Crystal  Case  Method  Remark  Result
CNC(CH2)NC adsorbed on Ru(0001) precovered with 9.8 O per nm²  1.02 nm² cell  optB88-vdW//rev-vdW-DF2  the same calculation in rev-vdW-DF2 missed its lab check on clean surfaces  ΔE_f (vs. CH4(g), NH3(g), H2(g)) 6.80 eV; weakening of adsorption relative to the clean surface (positive if weaker) 1.43 eV
NH2NH adsorbed on Ir(111) precovered with 1.2 (MeCp) per nm²  1.61 nm² cell  rev-vdW-DF2  this method missed its lab check on clean surfaces  ΔE_f [NH3(g)/H2(g) reference] 0.68 eV
atomic H adsorbed on Mo(110) precovered with 2.3 PhEt per nm²  1.75 nm² cell, PhEt: ethylbenzene  rev-vdW-DF2  this method missed its lab check on clean surfaces  reaction energy of formation from gaseous H2 -0.68 eV
low-density amorphous InGaZnO4 (5.53 g/cm³) with one O atom replaced by N  Fermi level at the conduction band edge, reference states ½N2 and ½O2, oxygen site with original nearest neighbors Zn (1.98 Å) and In (2.15, 2.40, 2.40 Å)  r²SCAN  a learned potential made the glass; not checked against measurements, and a related check on crystals missed; a single hole may be bound too weakly; one site in one model  energy required to form the defect in charge state 0 4.55 eV
V_O in a-In-Ga-Zn-O (In:Ga:Zn = 5:1:3)  mean over sites, Fermi level at the conduction band minimum, against ½O2  HISS  a learned potential made the glass; not checked against measurements; some of its traps are shallow in r2SCAN, and may ionise in a larger cell  energy required to form the defect in charge state 0 3.87 eV
SiH3 adsorbed on Ni-terminated δ-Ni2Si(100) (axes b < a < c) precovered with 1.9 (EtCp) per nm²  surface cell area 1.57 nm²  r2SCAN+rVV10//rev-vdW-DF2  the same calculation in rev-vdW-DF2 missed its lab check on clean surfaces  ΔE_f [SiH4(g)/H2(g) reference] -1.31 eV
self-trapped holes (a peroxide at charge +2) in amorphous In2O3  on atoms within a few Å of an O site at the top of the valence band, originally bonded to In at 2.06 Å, In at 2.12 Å, In at 2.35 Å, Fermi level at the conduction band minimum, against the perfect film  DD-PBE0  a learned potential made the glass; not checked against measurements, and a related check on crystals missed; a single hole may be bound too weakly; one site in one model  energy required to form the defect in charge state +1 1.52 eV
adsorbed N(CH3)2 on the silicon-terminated (210) surface of HfSi (indexed with b < c < a)  -  RPBE//rev-vdW-DF2  the same calculation in rev-vdW-DF2 missed its lab check  ΔE_f (vs. CH4(g), NH3(g), H2(g)) 1.94 eV
Ni/Si-terminated NiSi(111) with adsorbed CHCHCCCH  -  r2SCAN+rVV10//rev-vdW-DF2  the same calculation in rev-vdW-DF2 missed its lab check  ΔE_f [CH4(g)/H2(g) reference] 6.44 eV
Rh(CO)4 adsorbed on Rh(111)  -  RPBE//rev-vdW-DF2  the same calculation in rev-vdW-DF2 missed its lab check; a ligand is bound by another atom than usual  ΔE_form (ref. Rh(s), CH4(g), H2O(g), H2(g)) 6.23 eV
oxygen vacancy in amorphous In–Zn–O (In:Zn = 5:1)  mean over 8 sites with 3 In around the O site, Fermi level at the conduction band minimum, against ½O2  HSE06  a learned potential made the glass; not checked against measurements  energy required to form the defect in charge state +2 2.21 eV
O interstitial in an amorphous In-Zn mixed oxide (In:Zn = 1:3 by moles of metal)  at a site where it rests at charge 0 as a peroxide ion, with O bonded to Zn at 1.94 Å, Zn at 2.08 Å, Zn at 2.15 Å, and O bonded to Zn at 1.99 Å, Zn at 2.14 Å, Zn at 2.29 Å, Fermi level at the conduction band minimum, against ½O2  HSE06 (relaxed in HSE06)  a learned potential made the glass; not checked against measurements, and a related check on crystals missed; one site in one model  energy required to form the defect in charge state 0 0.79 eV
TiBr2 adsorbate on a Si/Ti-terminated (131) slab of C54-type TiSi2 (bulk axes a < b < c)  -  r2SCAN+rVV10//rev-vdW-DF2  the same calculation in rev-vdW-DF2 missed its lab check  formation energy referenced to solid Ti and gas-phase HBr and H2 -5.65 eV